Computed values

1. Fe<sub>3</sub>PS<sub>6</sub> (Cm, no. 8): r2SCAN+rVV10 maximum local magnetic moment 3.48 μ_B, saturation magnetization 0.28 T
2. B<sub>2</sub>S (I4<sub>1</sub>/amd, no. 141): hybrid DFT (HSE06) calculated band gap E<sub>g</sub> 1.61 eV